Computed values

| compound | space group | theory | remark | highest-frequency Γ mode without LO–TO splitting [cm^-1] |
|---|---|---|---|---|
| CaGa2GeTe | P63mc | DFT (PBE) | without LO-TO splitting | 236 |
| rhombohedral CuCo | R-3m, #166 | DFT (PBEsol) | without LO-TO splitting | 287 |